## α-Ga2O3 (R-3c) with Ge on 1.56% of the Ga sites (6.5×10²⁰ cm⁻³), periodic array of neutral dopants, at the undoped r2SCAN lattice, site symmetry 3
r2SCAN results
remark: not checked against measurements
avg. NN bond length at the Ge atom: 1.926 Å
shortest Ge nearest-neighbor distance: 1.868 Å
longest bond distance from Ge to its first coordination shell: 1.983 Å
shift of Ge away from its nominal lattice site: 0.07 Å
mean bond distance between the atom to be replaced and its first neighbours in the perfect host crystal: 1.999 Å